Simulation summary

Q: What does PET-OMat-S (machine-learned potential) give for MgScZn (P4/nmm, no. 129)?
A: The E_form is -0.17 eV per atom.

Q: What does SevenNet-0 (machine-learned potential) give for Co8NiAg (P3m1, no. 156)?
A: The E_form is 0.11 eV per atom.

Q: What does DFT (PBEsol) give for KRb5Au2Br4 (C2/m)?
A: The E_form is -1.25 eV per atom.

Task: estimate the vdW-DF-cx result for Mg5Y (P4/mmm) (remark: doubtful: it includes the strain energy of another functional's geometry).
Answer: E_form -0.03 eV per atom